Task: estimate the r2SCAN result for carbon replacing arsenic neighboring an interstitial hydrogen atom in cubic BAs (charge 0, C3v symmetry, local vibrational mode: the 4th highest of 9).
Answer: fraction of the mode's kinetic energy localized on the defect's C atom 0.49, mode KE fraction on one B at 1.70 Å from defect C (max. of 3 values) 0.13, kinetic energy fraction of the mode localized on the 2nd largest contributor of the 3 B neighbors at 1.70 Å from the defect C 0.12, squared amplitude of the normalised mass-weighted eigenvector on a B atom 1.70 Å from the defect C, 3rd largest of 3 such values 0.12, kinetic energy distribution (KED) fraction for one boron atom 1.42 Å from the defect's hydrogen 0.08 and angle of the mode eigenvector to a ⟨111⟩ axis at the defect's carbon atom 1 deg

Task: estimate the r2SCAN result for boron replacing aluminum neighboring calcium replacing aluminum in wurtzite AlN (charge -1, Cs symmetry, local vibrational mode: the 2nd highest of 3) (remark: may lie within the host's longitudinal optical band).
Answer: fraction of the mode's kinetic energy localized on the defect's B atom 0.37, fraction of the mode's kinetic energy on one N atom 1.45 Å from the defect B atom 0.10, mode kinetic energy fraction on N at 1.57 Å from the defect B atom (higher value of 2 such neighbors) 0.06, mode kinetic energy fraction on N at 1.57 Å from the defect B atom (lower value of 2 such neighbors) 0.05 and angle of the mode eigenvector to the crystallographic c axis at the defect's boron atom 90 deg

Task: estimate the r2SCAN result for P on Ge's site next to S on Ge's site in diamond-cubic Ge [Fd-3m] (at the measured lattice, charge +1, C3v symmetry, local vibrational mode: the 2nd highest of 2, 2-fold degenerate).
Answer: fraction of the mode's kinetic energy localized on the defect's S atom 0.64, mode KE fraction on one Ge at 2.37 Å from defect S (max. of 3 values) 0.07, kinetic energy fraction of the mode localized on the 2nd largest contributor of the 3 Ge neighbors at 2.37 Å from the defect S 0.07 and squared amplitude of the normalised mass-weighted eigenvector on a Ge atom 2.37 Å from the defect S, 3rd largest of 3 such values 0.07

Q: What does r2SCAN give for oxygen replacing sulfur neighboring titanium replacing molybdenum in 2H-MoS2 [P63/mmc] (2H polytype, at the measured lattice, charge 0, Cs symmetry, local vibrational mode: the highest of 4)?
A: The fraction of the mode's kinetic energy localized on the defect's O atom is 0.83, the mode KE fraction on one nearby S is 0.06, the higher of the kinetic energy distribution (KED) fractions for the 2 molybdenum atoms 2.04 Å from the defect's oxygen is 0.04, the kinetic energy fraction of the mode localized on the smaller contributor of the 2 Mo neighbors at 2.04 Å from the defect O is 0.04, the kinetic energy distribution (KED) fraction for one titanium atom 1.99 Å from the defect's oxygen is 0.03 and the angle of the mode eigenvector to the crystallographic c axis at the defect's oxygen atom is 14 deg.

Q: What does r2SCAN give for an oxygen interstitial in bixbyite In2O3 [Ia-3] (charge -2, C3 symmetry, local vibrational mode: the highest of 3, 2-fold degenerate)?
A: The kinetic-energy weight of the mode on the O neighbor 2.61 Å from the defect's O that ranks first of 3 such atoms is 0.03, the share of the mode's kinetic energy on an O 2.61 Å from the defect's O, the 2nd highest in share of 3 such is 0.03 and the squared mass-weighted eigenvector weight on an O at 2.61 Å from the defect's O, 3rd largest of the 3 O atoms at that distance is 0.03.

Q: What does r2SCAN give for an interstitial hydrogen atom in Cu2O [Pn-3m] (charge +1, Cs symmetry, local vibrational mode: the 4th highest of 6 found about its light atoms, mostly of atoms other than the defect's H, in a phonon gap) (remark: the structure may be metastable in r2SCAN)?
A: The fraction of the mode's kinetic energy on one O atom 0.98 Å from the defect H atom is 0.65, the mode kinetic energy fraction on the larger contributor of 2 nearby O atoms is 0.10, the normalised kinetic energy distribution (KED) weight of the O atom contributing less to the mode out of 2 nearby is 0.08, the fraction of the mode's kinetic energy localized on the defect's H atom is 0.04 and the mode KE fraction on one nearby Cu is 0.02.

Task: estimate the r2SCAN result for rhenium replacing tungsten neighboring an interstitial hydrogen atom in 2H-WSe2 [P63/mmc] (2H polytype, at the measured lattice, charge +1, C2v symmetry, local vibrational mode: the highest of 3).
Answer: fraction of the mode's kinetic energy localized on the defect's H atom 1 and angle of the mode eigenvector to the crystallographic c axis at the defect's hydrogen atom 90 deg

Task: estimate the r2SCAN result for beryllium replacing gallium neighboring phosphorus replacing nitrogen in wurtzite GaN [P63mc] (charge +1, C1 symmetry, local vibrational mode: the 4th highest of 8, mostly of atoms other than the defect's Be, in a phonon gap).
Answer: fraction of the mode's kinetic energy on one N atom 1.73 Å from the defect Be atom 0.45, kinetic energy distribution (KED) fraction for one phosphorus atom 2.14 Å from the defect's beryllium 0.34, fraction of the mode's kinetic energy localized on the defect's Be atom 0.07, mode KE fraction on one nearby Ga 0.04 and fraction of the mode's kinetic energy on one N atom 1.68 Å from the defect Be atom 0.02